DFT results

| Compound | Case | Functional | Remark | Hf 4f binding-energy shift from gaseous HfF4 (Fermi-level reference for the solid, vacuum-level reference for the gas) [eV] |
|---|---|---|---|---|
| slab of orthorhombic Hf0.5Zr0.5O2 between the (001) faces of two tungsten electrodes | Hf atom (bonded to 1 H at 2.04 Å and 6 O at 2.06 to 2.26 Å; bonded to the added H; 2.9 Å into the orthorhombic Hf0.5Zr0.5O2 from the electrode's outer plane that the polarization points towards) at interstitial H (1.4 Å outside the electrode's outer plane that the polarization points towards) in a stack | PBEsol ΔSCF on r2SCAN geometries | atoms' shifts narrowly missed their lab check; one small model of the interface; a final state screened by an electron from the metal, up to 1 eV under the poorly screened one; the oxide's binding energies are probably too high | -8.81 |